[r²SCAN+rVV10] 3-atom palladium cluster supported on monolayer HfS2 in the 1T phase, lowest form found, unreacted with the surface (remark: this method missed its lab check; this method wrongly makes the bulk metal magnetic): energy per atom relative to the bulk metal = 0.95 eV
[r²SCAN molecular dynamics] p(2×2) asymmetric-dimer model of clean Si(100), one impact of a neutral 25 eV Ar atom, incident at 30° from the normal, on a line that passes 0.69 Å from Si at the top and 1.27 Å from Si 1.4 Å below the top, slab at 0 K, depths below the host's highest atom, negative above it (remark: one trajectory, not a mean): distance from the projectile to its nearest atom (at 1.2 fs) = 3.75 Å, distance from the projectile to its nearest atom (at 7.1 fs) = 3.11 Å, distance from the projectile to its nearest atom (at 13.1 fs) = 2.49 Å, distance from the projectile to its nearest atom (at 19.2 fs) = 1.93 Å, distance from the projectile to its nearest atom (at 26.3 fs) = 1.59 Å, distance from the projectile to its nearest atom (at 37.7 fs) = 2.22 Å
[r²SCAN+rVV10//rev-vdW-DF2] an adlayer of SiF on Rh(100), 1.16 nm² cell (remark: lies above a mixture of thinner and denser layers in rev-vdW-DF2): mean formation energy per adsorbate (2.6 per nm², against HF(g), SiH4(g) and H2(g)) = -4.17 eV
[r2SCAN] Pd_Cu substitution at the CSL Σ5 (310)[001] symmetric tilt boundary in θ CuAl2, one solute atom per 0.91 nm² (remark: not checked against measurements): Rice-Wang change in the work of separation per solute atom (negative if embrittling) (solute left where the cleavage finds it) = 0.15 eV, change in the work of separation per area (solute left where the cleavage finds it) = 0.03 J/m², free-surface segregation energy from a substitutional site in bulk CuAl2 (negative if bound) (solute left where the cleavage finds it) = 0.09 eV
[HSE06] a Si dangling bond (backed by two Si and one O) with added H near the interface of Hf0.5Zr0.5O2/SiO2 on Si(001), 0.6 Å into the Si from interface 1, the upper (001) face of Si against SiO2 (remark: one site in one model; a lower structure may be missing; this method missed its lab check): binding energy (positive if bound) relative to a free H atom (charge 0 before and after) = 3.52 eV, binding energy (positive if bound) relative to a free H atom (Fermi level at the VBM of Si) = 3.11 eV, binding energy (positive if bound) relative to a free H atom (Fermi level at mid-gap of Si) = 3.52 eV, binding energy (positive if bound) relative to a free H atom (Fermi level at the CBM of Si) = 3.52 eV
[r2SCAN] amorphous InGaZnO4, O atom (bonded to 1 In, 2 Ga and 1 Zn; 2.66 Å from the defect) at an O vacancy holding one H (charge -1; as H on metal; the missing O was bonded to 2 In and 1 Zn; nearest metals In at 1.8 Å, In at 1.9 Å, Zn at 2.2 Å, Ga at 2.8 Å and Ga at 3.0 Å) (remark: such values missed their lab check; a learned potential made the glass; the structure isn't a minimum in HSE06; it may ionize in a larger cell; metals trap two of the electrons, and in HSE06 such forms are almost never as stable as charge +1; the sign means little, as η is near 1): quadrupole coupling C_Q of ¹⁷O = 3.55 MHz, field-gradient asymmetry η = 1
[r2SCAN] beta-Ga2O3, Li–N complex (LiGa–NO), charge +3, at a 4-fold site of Ga and a 3-fold site of O, C1 symmetry, atom: the defect's N, with 2 O, 1 Ga and 1 Li as neighbours: on-site force constant (stiffest axis, with all other atoms held) = 64.0 eV/Å², on-site force constant (middle axis, with all other atoms held) = 53.0 eV/Å², on-site force constant (softest axis, with all other atoms held) = 6.01 eV/Å²
[binary-encounter-Bethe (BEB) theory on G0W0 levels//ωB97X-D3(BJ)] gaseous IrOBr, name: bromooxoiridium (remark: not checked against measurements): total electron-impact ionization cross section at 10 eV = 0.0385 Å², total electron-impact ionization cross section at 12 eV = 0.569 Å², total electron-impact ionization cross section at 15 eV = 2.11 Å², total electron-impact ionization cross section at 20 eV = 4.77 Å², total electron-impact ionization cross section at 30 eV = 8.16 Å², total electron-impact ionization cross section at 50 eV = 10.8 Å²